2D heterostructure LaOI/BiITe
functional: HSE06 with r²SCAN's spin-orbit shift
computed Eg(BiITe): 1.17 eV
computed Eg(LaOI): 4.50 eV

2D heterostructure BN/BiOBr
functional: HSE06 with r²SCAN's spin-orbit shift
computed Eg(BiOBr): 3.08 eV
computed Eg(BN): 5.65 eV